DFT results

La₂B₃C [Amm2] / r2SCAN+SOC (remark: doubtful: it includes the strain energy of another functional's geometry) / ΔE_f 0.2 eV atom⁻¹